Computed values

[r2SCAN] trigonal RhNaK₂H₆ [P3̄m1, #164], neutral H vacancy, 30-atom cell: average outward movement of the atoms coordinating the defect site = 0.014 angstrom, largest host-atom relaxation distance = 0.068 angstrom
[r2SCAN] (010) orthorhombic VTiZr₃N₅ surface [Imm2, #44], 4.4 Å film (remark: not the ground state): calculated band gap = 0.00 eV
[r2SCAN+SOC] (010) monoclinic Sn₂Pd₂La surface [C2/m, #12], 10.2 Å film: vacuum work function = 3.86 eV
[r2SCAN+D4] orthorhombic Al₄InN₅ [Imm2, #44], neutral In vacancy, 50-atom cell, from the pure elements (remark: doubtful: it includes the strain energy of another functional's geometry): formation enthalpy = 5.89 eV
[PBEsol+D3] monoclinic Cd₃MgS₃Se [Cm, #8], neutral Cd vacancy (next to 2 S and 2 Se), 48-atom cell (remark: doubtful: the moment doesn't fit the electron count, so bands are partly filled on this k-mesh): net spin magnetization integrated over the cell = 0.804 Bohr magnetons, maximum local spin moment = 0.089 Bohr magnetons
[r2SCAN] half-Heusler PtYbSb, neutral Yb-on-Pt antisite defect, 24-atom cell, from the pure elements (remark: doubtful): formation enthalpy = 2.62 eV
[HSEsol] Y3NbRu4 [P4/mmm], neutral Y vacancy (14-fold site), 32-atom cell: near-Fermi-level density of states (DOS, window half-width ≈ 0.4 eV) = 0.416 states/eV per atom
[r2SCAN+D3(BJ)] PdCuBr6 [C2/m], sheet, 1 layer: cleavage energy = 0.25 J/m^2
[r2SCAN] ScHf2B6 [P-31m], Zr substituting for Hf, 1 in 12: substitution energy = 0.10 eV
[r2SCAN] infinite-layer CuBaO₂, neutral O vacancy, 32-atom cell, from the pure elements: formation enthalpy = 2.14 eV
[PBEsol] Mo2WPt6Cu2Ni [Amm2]: near-Fermi-level density of states (DOS, window half-width ≈ 0.4 eV) = 0.815 states/eV per atom, E_mix (ref. Mo₂WPt₆Cu₃ and Mo₂WPt₆Ni₃, both Cmmm) = 7.747 meV per atom
[r2SCAN] orthorhombic Au₂SrSiSe₄ [I222, #23]: unit-cell edge length a = 6.579 angstrom, lattice constant b = 7.744 angstrom, cell length c = 8.438 angstrom
[AM05] Nb6FeAs2 [P31m], neutral Nb vacancy (12-fold site), 27-atom cell: near-Fermi-level density of states (DOS, window half-width ≈ 0.4 eV) = 0.705 states/eV per atom
[HSE06] orthorhombic Pt₃Pd₃Cr₂ [Fmmm, #69] (remark: doubtful: it includes the strain energy of another functional's geometry): ΔE_f = -0.29 eV atom⁻¹
[DD-r2SCANH] trigonal Li₆NCl₃ [P3̄m1, #164], Se substitutional on Cl (site 1 of 2), 1 in 12 (remark: doubtful): calculated widest DOS gap near the Fermi level E_F = 4.074 eV, net spin magnetization integrated over the cell = 0.000 Bohr magnetons, maximum local spin moment = 0.000 Bohr magnetons
[PBEsol] Ti2CoCu [Fm-3m], (110) surface, 8.4 Å film: near-Fermi-level density of states (DOS, window half-width ≈ 0.2 eV) = 1.018 states/eV per atom
[r2SCAN] (100) tetragonal Ir₂BaAs₂ surface [I4/mmm, #139], 8.1 Å film: avg. NN distance r_NN = 2.617 angstrom, distance between the top and bottom atomic planes of the slab = 6.736 angstrom, minimum interatomic distance = 2.367 angstrom
[PBEsol+SOC] tetragonal CuPr₂O₄ [I4/mmm, #139]: net spin moment = 0.49 Bohr magnetons per atom
[r2SCAN] Al3Ga3P5As [P1]: bulk modulus = 86 GPa
[PBEsol] monoclinic Sn₂SSe₂Te [C2/m, #12], Sb substitutional on Te, 1 in 4: substitution energy = 0.87 eV
[LAK] orthorhombic Cr₄Nb₄CN₃ [Amm2, #38], neutral interstitial O atom, 24-atom cell: near-Fermi-level density of states (DOS, window half-width ≈ 0.4 eV) = 0.335 states/eV per atom
[PBEsol] (101) tetragonal GaCaBa surface [P4/nmm, #129], 12.9 Å film: near-Fermi-level density of states (DOS, window half-width ≈ 0.2 eV) = 1.592 states/eV per atom
[PBEsol] monoclinic Ag₂TeS₂Se [Cc, #9], Po substitutional on Te, 1 in 8: substitution energy = 0.00 eV
[HSEsol] (001) cubic CuZr₄Se₄S₄ surface [F4̄3m, #216], 5.2 Å film (remark: doubtful): vacuum work function = 4.07 eV
[PBEsol] orthorhombic ZrCuScSe₄ [Imma, #74], Y substitutional on Sc, 1 in 4: substitution energy = -0.23 eV
[SCAN+rVV10] tetragonal SnGeO₂ [P4/nmm, #129]: calculated widest DOS gap near the Fermi level E_F = 0.829 eV, calculated energy separation between the highest filled and lowest empty states = 0.829 eV
[HSE06] monoclinic ReMoS₃Te [Pm, #6]: near-Fermi-level density of states (DOS, window half-width ≈ 0.4 eV) = 0.312 states/eV per atom
[PBEsol] orthorhombic Cu₅AuPt₆ [Immm, #71], neutral Cu vacancy (site 2 of 3), 36-atom cell: near-Fermi-level density of states (DOS, window half-width ≈ 0.4 eV) = 1.075 states/eV per atom
[r2SCAN] monoclinic Ge₄Sn₂STe₅ [Cm, #8] (remark: doubtful): average volume per atom = 28.5 A^3/atom
[HISS] rhombohedral GaPtBa₂ [R3m, #160], neutral Pt vacancy, 28-atom cell: near-Fermi-level density of states (DOS, window half-width ≈ 0.4 eV) = 0.779 states/eV per atom
[PET-OMAD-S+D3(BJ) (machine-learned potential)] orthorhombic ZrS₂ [Cmc2₁, #36]: average volume per atom = 20.7 A^3/atom
[LDA] orthorhombic GaIn₇P₄As₄ [Pmm2, #25], neutral interstitial P, 32-atom cell (remark: doubtful: the moment doesn't fit the electron count, so bands are partly filled on this k-mesh): net spin magnetization integrated over the cell = 0.500 Bohr magnetons, maximum local spin moment = 0.179 Bohr magnetons